Within r²SCAN, HfW2GaC2 (P63/mmc, #194) is found to have a bulk modulus of 250 GPa.
the Cu(111)/WSSe monolayer (Se side down) contact was studied in r²SCAN+rVV10, where its unrelaxed work of separation equals 0.731 J/m², its spacing equals 2.60 Å, its work function of the contact equals 5.04 eV and its change of vacuum level on adding the sheet equals -0.271 eV.